Calculated properties

Task: estimate the DFT (r2SCAN) result for Ba<sub>3</sub>Co(CN)<sub>3</sub> (P6<sub>3</sub>/m, hexagonal).
Answer: net magnetic moment μ 0.0 μB/atom

Task: estimate the r²SCAN+rVV10 result for the (110) surface of PdPtSe2 (P42/m).
Answer: surface energy σ 1.1 J/m^2

Task: estimate the DFT (r2SCAN) result for BaLa<sub>7</sub>Zr<sub>6</sub>N<sub>14</sub> (R-3, rhombohedral).
Answer: net magnetic moment μ 0.0 μB/atom

Q: What does RPBE give for the (151) surface of Ni7Zn3 (Cmmm) (slab: large)?
A: The H adsorption energy (RPBE) is -0.57 eV, the Cl adsorption energy (RPBE) is -1.09 eV and the RPBE adsorption energy of H relative to that of Cl is 0.52 eV.

Q: What does DFT (r2SCAN) give for HfWC2 (I41/amd)?
A: The heat of formation is -0.4 eV/atom.

Q: What does DFT (r2SCAN) give for the (11-21) surface plane of Ir<sub>4</sub>Cu<sub>2</sub>Ga<sub>9</sub> (P31m, trigonal)?
A: The surface energy σ is 1.2 J/m^2.

Q: What does DFT (r2SCAN) give for La<sub>3</sub>O (P6<sub>3</sub>/mcm, hexagonal)?
A: The largest site-resolved magnetic moment is 0.13 Bohr magnetons, the magnetization is 0.02 T and the Fermi-level spin polarization magnitude is 16 %.

Q: What does r²SCAN+U give for FeAlCrO<sub>4</sub> (P4<sub>1</sub>22, tetragonal)?
A: The atomic volume is 10 Å3/atom.

Q: What does r²SCAN+D4 give for Bi<sub>4</sub>Se<sub>3</sub>S<sub>3</sub> (Pmc2<sub>1</sub>, orthorhombic)?
A: The bulk elastic modulus is 33 GPa.

Task: estimate the r²SCAN+rVV10 result for NaSn<sub>30</sub>MoSe<sub>32</sub> (Cm, monoclinic).
Answer: ρ 6.00 g/cm3, energy above the convex hull of competing phases 38 meV atom⁻¹ and crystal binding energy relative to isolated atoms 3.56 eV/atom

Q: What does hybrid DFT (HSE06) give for α-Bi<sub>2</sub>O<sub>2</sub>(SeO<sub>3</sub>)?
A: The computed minimum direct band gap is 4.06 eV.

Task: estimate the r²SCAN+rVV10 result for Hg<sub>9</sub>Se (P-1, triclinic).
Answer: bulk elastic modulus 36 GPa

Task: estimate the DFT (PBEsol) result for CsMg<sub>2</sub>Cu<sub>3</sub>P<sub>2</sub> (R-3m, rhombohedral).
Answer: atomic volume 21 Å3/atom

Task: estimate the PET-MAD, on structures that it relaxed and DFT didn't result for the (10-1) surface of Ba2MnO3 (C2/c) (remark: on (10−1), with the saddle 0.52 eV below the gas).
Answer: activation energy for dissociative chemisorption of H<sub>2</sub>(g) (ML potential energies and geometries) 0.00 eV

Task: estimate the the study of doping limits (r²SCAN+rVV10, against HSE06's band edges) result for KLaTeSe (R3m).
Answer: p-type doping limit above the VBM 0.41 eV, CBM energy minus n-type Fermi-level pinning energy -0.26 eV and larger of the n-type and p-type doping limits 0.41 eV

Q: What does r²SCAN+rVV10 give for the (001) surface plane of Lu<sub>2</sub>HgSe<sub>2</sub>S<sub>2</sub> (C2/m, monoclinic)?
A: The IP is 6.9 eV.

Task: estimate the DFT (r2SCAN) result for the (100) surface of Zr6Pd16In7 (Fm-3m).
Answer: surface energy σ 1.3 J/m^2

Q: What does DFT (r2SCAN) give for Pd<sub>2</sub>In<sub>3</sub>Sn (Pn-3m, cubic)?
A: The atomic volume is 22 Å3/atom.

Task: estimate the rev-vdW-DF2 result for TiNF (Pmmn, orthorhombic).
Answer: heat of formation -2.3 eV/atom

Task: estimate the r²SCAN+D4 result for the (001) surface plane of NiTeSe (Pmn2<sub>1</sub>, orthorhombic).
Answer: surface energy σ 0.5 J/m^2

Q: What does DFT (r2SCAN) give for TiTaB<sub>2</sub> (Amm2, orthorhombic)?
A: The heat of formation is -0.9 eV/atom.

Task: estimate the DFT (r2SCAN) result for Mg<sub>4</sub>Al<sub>6</sub>OS<sub>12</sub> (I-43m, cubic).
Answer: ρ 2.11 g/cm3, energy above the convex hull of competing phases 204 meV atom⁻¹ and crystal binding energy relative to isolated atoms 4.27 eV/atom

Q: What does DFT (r2SCAN) give for ScCo<sub>3</sub>B (Pm-3m, cubic) (remark: the magnetic order is undecided)?
A: The net magnetic moment μ is 0.1 μB/atom.

Q: What does r²SCANh give for Mg<sub>15</sub>Hf<sub>16</sub>OsN<sub>32</sub> (P-4m2, tetragonal)?
A: The net magnetic moment μ is 0.0 μB/atom.